Simulation summary

r2SCAN gives Cu_i migration in tantalum metal (Ta) in P4_2/mnm, No. 136 (remark: this method missed its lab check) an energy of the highest transition state relative to the substitutional impurity of 3.10 eV.
optB86b-vdW on r2SCAN geometries gives Mn_i migration in titanium (Ti) in P6_3/mmc, No. 194 (remark: the same calculation in r2SCAN missed its lab check) an energy of the highest transition state relative to the substitutional impurity of 0.96 eV.